First-principles data

| Crystal | Space group | Theory | Result |
|---|---|---|---|
| Suzuki-type Li6MgCl8 | Fm-3m | r2SCAN shifted to the HSE06 gap | refractive index at long wavelengths 1.70; electronic permittivity 2.89; refractive index at 589 nm 1.72; Abbe number 52; onset of direct absorption at 1 per μm 7.52 eV; calculated onset above band gap 0.01 eV |
| Fr3 H5 Zn1 | I4/mcm | r2SCAN meta-GGA | electron mass (in the ab plane) 0.96 m_e; electron mass (along c) 0.55 m_e |
| Na4 Pu3 S8 Zr1 | R-3m | r2SCAN meta-GGA | electrons per atom (filled shells, Pu 6d) 2.0; electrons per atom (filled shells, Pu 5f) 5.4; band centre from the Fermi level (filled shells, Pu 5f) -1.04 eV; electrons per atom (filled shells, Zr 4d) 2.6; electrons per atom (filled shells, S 3p) 4.7; band centre from the Fermi level (filled shells, S 3p) -3.91 eV |
| As4 S3 Sc8 | C2/m | r2SCAN meta-GGA | nearest neighbours (Sc–As) 2.64 Å; nearest neighbours (Sc–S) 2.64 Å |
| Co2 Si2 Th1 | I4/mmm | r2SCAN meta-GGA | log moment slope with log volume 1.73; hydrostatic bulk modulus 156 GPa |
| In2 Pd1 Yb1 | Cmcm | r2SCAN meta-GGA | field gradient Vzz (Pd) 5.45 ×10²¹ V/m²; field gradient's asymmetry (Pd) 0.63; quadrupole coupling size (Pd) 87.0 MHz; highest NQR line (Pd) 24.5 MHz; field gradient Vzz (In) 7.44 ×10²¹ V/m²; field gradient's asymmetry (In) 0.41 |
| Br4 Ga2 Mg1 | C2/m | r2SCAN with spin–orbit coupling | valence spin splitting 0.00 meV; valence spin splitting coefficient α 0.00 eV Å; conduction spin splitting 0.00 meV; conduction spin splitting coefficient α 0.00 eV Å |
| Br6 Na1 V2 | C2/m | r2SCAN+U+rVV10 | nearest neighbours (V–Br) 2.58 Å; nearest neighbours (Na–Br) 2.92 Å |
| WCr2 | Fd-3m | r2SCAN meta-GGA | colour CIELAB (L*) 83; colour CIELAB (a*) -1; colour CIELAB (b*) 1; colour CIELAB (C*) 2 |
| Pd1 Rb2 Sb2 | Cmcm | r2SCAN+rVV10 | mean Bader charge (Rb) 0.75 e; mean Bader charge (Pd) -0.52 e; mean Bader charge (Sb) -0.49 e |
| Y5PdSb2 | Pnma | r2SCAN+rVV10 | field gradient Vzz (Pd) 9.86 ×10²¹ V/m²; field gradient's asymmetry (Pd) 0.30; quadrupole coupling size (Pd) 157 MHz; highest NQR line (Pd) 46.4 MHz; field gradient Vzz (Sb) -5.67 ×10²¹ V/m²; field gradient's asymmetry (Sb) 0.86 |
| C5HF4N | Pnma | r2SCAN+rVV10 | electrons per atom (filled shells, F 2p) 5.3; band centre from the valence band top (filled shells, F 2p) -5.81 eV |
| PbMnPuO5 | C2/c | r2SCAN+U | effective density of valence states at 300 K 2e+20 per cm³; distance to the next valence band of its spin 0.00 eV; distance to the valence top of the other spin 1.20 eV |
| F6 In1 Li1 Na2 | P21/c | r2SCAN meta-GGA | mean Bader charge (Na) 0.91 e; mean Bader charge (Li) 0.92 e; mean Bader charge (In) 2.16 e; mean Bader charge (F) -0.82 e |
| rock-salt TmAs | Fm-3m | r2SCAN meta-GGA | electrons per atom (filled shells, Tm 5d) 2.0; electrons per atom (filled shells, As 4s) 1.5; band centre from the Fermi level (filled shells, As 4s) -10.54 eV; electrons per atom (filled shells, As 4p) 4.0; band centre from the Fermi level (filled shells, As 4p) -2.44 eV |
| Ca1 La3 Mg2 | P4/mmm | r2SCAN meta-GGA | absorption of a small sphere in water (400 to 700 nm) 25 μm²/μm³; absorption of a small sphere in water (700 to 1350 nm) 4.4 μm²/μm³ |
| Ag2 Al3 Au5 | C2/c | r2SCAN meta-GGA | electrons per atom (filled shells, Ag 4d) 9.8; band centre from the Fermi level (filled shells, Ag 4d) -5.01 eV; electrons per atom (filled shells, Au 5d) 9.7; band centre from the Fermi level (filled shells, Au 5d) -5.42 eV; electrons per atom (filled shells, Al 3p) 2.5; band centre from the Fermi level (filled shells, Al 3p) -4.41 eV |
| Ca1 Ge2 Pd1 Pt1 | P4/nmm | r2SCAN meta-GGA | unscreened plasma energy of free electrons 4.92 eV; least unscreened plasma energy over polarisations 3.07 eV; lowest plasmon 13.78 eV; plasmonic quality −ε1/ε2 at 633 nm 0.99; sunlight absorbed by an opaque piece 33 %; daylight through a 10 nm film 39 % |
| C22H28CoN2O10 | P-1 | r2SCAN+rVV10 | energy above hull 142 meV/atom; cohesive energy 4.84 eV/atom; density 1.56 g/cm³ |
| B1 Ba1 Cu2 S4 | I-42m | r2SCAN meta-GGA | volume 18.7 Å³/atom |
| KAs2 | C2/m | r2SCAN+rVV10 | bulk modulus 27 GPa |
| Pd4 Sc2 Si4 Zr1 | Immm | r2SCAN meta-GGA | shear modulus 82.7 GPa; Young's modulus 211 GPa; Poisson ratio 0.27; density 6.76 g/cm³; hydrostatic bulk modulus 156 GPa; universal anisotropy index 0.05 |
| B2 Nb3 O12 Rb3 | P31m | HSE06 hybrid DFT | calculated band gap 4.06 eV |
| TlAuVCl6 | P1 | r2SCAN+U+rVV10 shifted to the HSE06 gap | refractive index at 589 nm (at 65° from a) 2.12; refractive index at 589 nm (at 26° from b) 2.15; refractive index at 589 nm (at 38° from a) 2.54 |
| Cl6 Pb1 Rb2 Zn1 | R-3 | r2SCAN shifted to the HSE06 gap with spin–orbit coupling | refractive index at long wavelengths 1.87; electronic permittivity 3.49; refractive index at 589 nm 1.93; birefringence at long wavelengths 0.027; birefringence at 589 nm 0.031; Abbe number 19 |
| CuTe2Br | P21/c | r2SCAN+rVV10 | hole density of states mass 3.9 m_e; effective density of valence states at 300 K 1.9e+20 per cm³; distance to the next valence band 0.00 eV |
| Ga4 Mg1 Rh2 | P42/mnm | r2SCAN meta-GGA | energy of formation -0.48 eV/atom |
| Al2 Ba3 Ge2 | C2/m | r2SCAN meta-GGA | unscreened plasma energy of free electrons 2.17 eV; least unscreened plasma energy over polarisations 1.49 eV; lowest plasmon 10.52 eV; sunlight absorbed by an opaque piece 58 %; daylight through a 10 nm film 33 %; width of hyperbolic range 0.00 eV |
| Bi1 Mn1 O4 | I41md | r2SCAN+U | volume 12.2 Å³/atom |
| Al2 Sr1 Te4 | I4/m | HSE06 hybrid DFT | calculated band gap 2.28 eV |
| Au1 F11 Pd2 | Ibam | r2SCAN+rVV10 | electron mass (along c) 4.6 m_e; electron mass (along b) 14 m_e; electron mass (along a) 22 m_e |
| Y6SiAs2Se3 | C2/m | r2SCAN meta-GGA | mean Bader basin volume (Y) 15.9 Å³; mean Bader basin volume (Si) 33.8 Å³; mean Bader basin volume (As) 33.2 Å³; mean Bader basin volume (Se) 32.9 Å³ |